formula & symmetry & method & result \\
\hline
Au1 Co2 Cu1 Pt4 & P4mm & HSE12 & net magnetization 0.71 μB per atom \\
Hf3WO8 & P-4m2 & HSE06 hybrid DFT & computed E$_{g}$ 0.00 eV \\